{"formula": "gaseous CrCp(CO)2(NO)", "case": "name: dicarbonyl(cyclopentadienyl)(nitrosyl)chromium", "xc": "B2GP-PLYP-D3(BJ)//ωB97X-D3(BJ)", "remark": "not checked against measurements", "anion vertical detachment energy [eV]": 1.96}
{"formula": "gaseous Co(MeCp)(C4H6)", "case": "name: (butadiene)(methylcyclopentadienyl)cobalt", "xc": "ωB97M-V//ωB97X-D3(BJ)", "remark": "not checked against measurements; a ground state's spin is unsure", "anion vertical detachment energy (the anion is rearranged) [eV]": 0.88}
{"formula": "gaseous CoCp(NCMe)", "case": "name: (acetonitrile)(cyclopentadienyl)cobalt", "xc": "B2GP-PLYP-D3(BJ)//ωB97X-D3(BJ)", "remark": "not checked against measurements; spin-contaminated", "anion vertical detachment energy [eV]": 1.53}
{"formula": "gaseous Ru(CO)(tBu-dad)", "case": "name: carbonyl(1,4-di-tert-butyl-1,4-diazabutadiene)ruthenium", "xc": "r²SCAN-D4//ωB97X-D3(BJ)", "remark": "not checked against measurements", "anion vertical detachment energy [eV]": 1.45}